r2SCAN meta-GGA predicts that Sc2PbHfO6 (R3) (on the lattice of Sc2PbTiO6) (remark: without LO-TO splitting) has a highest zone-center phonon frequency of 718 cm⁻¹.
r2SCAN meta-GGA gives AgGaSTe (No. 24) a formation energy of -0.5 eV per atom.
DFT (PBEsol) gives BaMg3Rh2 (No. 191) a formation energy of -0.2 eV per atom.
ωB97X predicts that Ag2S4TiZn (No. 82) has a volume of 23 Å³ per atom.
r2SCAN+SOC gives AlMo6Ru (No. 200) a calculated band gap of 0.0 eV.
SevenNet-l3i5 (machine-learned potential) predicts that Ga2MnS2Se2 (No. 1) (remark: without LO-TO splitting) has a highest zone-center phonon frequency of 315 cm⁻¹.
PET-OMat-S (machine-learned potential) gives Y3ScCu4 (P4/mmm) a shear modulus (Hill average) of 33.41 GPa, a Young's modulus (Hill average) of 86.97 GPa, an elastic constant C11 of 109.0 GPa, an elastic constant C12 of 54.18 GPa, an elastic constant C13 of 54.14 GPa and an elastic constant C33 of 114.3 GPa.
r2SCAN meta-GGA predicts that AlV2Zn2 (No. 1) has a calculated band gap of 0.0 eV.